First-principles data

B3LYP-D4/C-PCM with 12 explicit outer waters run on dication [Ce(C₆H₄NO₂)(H₂O)₇]²⁺ in water, capped square antiprismatic, doublet, ligand bound by 1 carboxyl O and 1 ring N; ligand, in any protonation state: picolinate finished: average Ce–O(carboxyl) bond length = 2.510 angstrom, avg. d(Ce–N_ring) = 2.730 angstrom, mean Ce–O(H2O) bond length = 2.612 angstrom, number of hydrogen bonds donated to outer-sphere water molecules = 14, number of H-bonds accepted from outer-shell waters = 5